Computed values

Crystal	Symmetry	System	Theory	Magnetic moment per atom [μB/atom]
MoFe2Al	I4/mmm, tetragonal	+1.5% biaxial strain in the (001) plane	LDA	0.00